First-principles data

[PBEsol, harmonic] PaOsSn (P-62m), element: Sn: PBEsol rms displacement of Sn along one axis at 298 K = 0.068 angstrom
[PBEsol, harmonic] Ti-Mo-Sn compound TiMoSn (Cmcm, No. 63), element: Sn: PBEsol rms displacement of Sn along one axis at 298 K = 0.068 angstrom